First-principles data

Compound & Symmetry & Case & Method & Nearest-neighbour distance dNN of Pd (neighbour: As), charge -3 [Å] & Palladium displacement from the lattice site in the -3 charge state [Å] \\
\hline
As2Se3 & C2/m & Pd on As's site, on the 4i site with 3 Se neighbours at a mean 2.47 Å & r2SCAN+rVV10 & 2.37 & 0.94 \\